formula, symmetry, system, theory, remark, substitution energy E_sub [eV]
Mg4Ag3Ga, P4/mmm, "Sn substituting for Mg (8-fold site), 1 in 16", HSE06 hybrid DFT, doubtful, 0.58